Computed values

According to PBEsol+D3, BiSbI₆ in R3, #146 has an electron effective mass m* of 0.47 m0.